When ZnEt2 adsorbed on bare hexagonal La2O3(0001) (coverage 0.83 per nm², intact) is calculated with r2SCAN+rVV10 (remark: not checked against measurements), the adsorption energy (negative if bound) is -1.17 eV.
We ran LAK ΔSCF on r2SCAN geometries on a Ga atom (neighbours O at 1.80, 1.80, 1.85 and 1.91 Å; nearest metal Zn at 2.98 Å; 2.42 Å from the defect) at interstitial H (charge +1; as a hydroxyl; nearest metals Ga at 2.4 Å, Zn at 2.5 Å, Ga at 3.2 Å, In at 3.3 Å and In at 3.6 Å) in amorphous In-Ga-Zn-O (In:Ga:Zn = 1:1:2) (remark: not checked against measurements; a learned potential made the glass; without the cell's charged background, about 0.2 eV higher per unit of positive charge) and found that its core-level Ga 2p binding-energy shift (relative to its element's mean in the defect-free film) is 0.14 eV.
When an O atom (bonded to 4 In at 2.12 to 2.19 Å) in amorphous form of In2O3 (defect-free, quenched sample 3) is calculated with r2SCAN (remark: such values missed their lab check; a learned potential made the glass), the quadrupole coupling C_Q of ¹⁷O is 1.62 MHz and the field-gradient asymmetry η is 0.60.
We ran B3LYP-D4/C-PCM on the third transition state in the aqueous cleavage of the Si-O bond of Si(OSiH3)2Cl-OSiH3 (a cluster model of SiO2) by water (helped by H3PO4) (3 further explicit waters, etchant at 1 mol/L, associative path; at this point: 2 H transfers) and found that its Si-O distance (bond to the leaving group) is 1.830 Å and its magnitude of the imaginary frequency is 591 cm-1.
When dissociative ionization of gaseous P2H4 into PH2PH + H⁺ + 2 e⁻ by electron impact (parent molecule: diphosphane) is calculated with r2SCAN-D4//ωB97X-D3(BJ) (remark: not checked against measurements), the thermochemical threshold energy at 0 K is 16.77 eV.
We ran HSE06-D3(BJ)//r2SCAN+rVV10 on the etch step *ZrF5 + *O + HF(g) + H2O(g) → *ZrF5-F + *O-H + H2O(g) (HF splitting its H-F bond over ZrF5 and O, with H2O as the proton's relay) on fluorinated monoclinic ZrO2(-111), with 18.0 F per nm² (1.33 nm² cell) (remark: not checked against measurements; a barrierless path may exist; a higher saddle may lie on the way; other bonds change too; the product is barely a minimum; the product isn't quite the equation's; the saddle covers only a later part of the step; the saddle covers only part of the step; the saddle may be that of another motion; the surface is metastable, as it has a lower form) and found that its reverse barrier (from the adsorbed products) is 0.01 eV.
When gaseous COBr2 (name: carbonyl bromide) is calculated with binary-encounter-Bethe (BEB) theory on Hartree-Fock orbitals with an ωB97M-V threshold (remark: not checked against measurements), the electron-impact ionization rate coefficient (Maxwellian electrons, kT = 2 eV) is 1.8e-16 m³/s, the electron-impact ionization rate coefficient (Maxwellian electrons, kT = 3 eV) is 1.7e-15 m³/s, the electron-impact ionization rate coefficient (Maxwellian electrons, kT = 5 eV) is 1.2e-14 m³/s and the electron-impact ionization rate coefficient (Maxwellian electrons, kT = 10 eV) is 6.8e-14 m³/s.
When an O atom (bonded to 3 In; 3.87 Å from the defect) at interstitial H (charge -1; as a hydroxyl; nearest metals Ga at 2.4 Å, In at 2.6 Å, In at 2.7 Å, Ga at 2.8 Å and Ga at 2.9 Å) in amorphous indium gallium oxide with an atomic In:Ga ratio of 1:1 is calculated with LAK on r2SCAN geometries (remark: such values missed their lab check; a learned potential made the glass; the structure isn't a minimum in HSE06; metals trap two of the electrons, and in HSE06 such forms are almost never as stable as charge +1; includes a lasting rearrangement of the glass; the sign means little, as η is near 1), the quadrupole coupling C_Q of ¹⁷O is -4.43 MHz.